{"formula": "In7Zn2", "sg": "P-31m", "xc": "r²SCAN", "remark": "doubtful: it relaxed to a cell whose proportions differ from the given one's by over 8%", "DOS near EF (about ±0.2 eV) [states/eV per atom]": 0.366}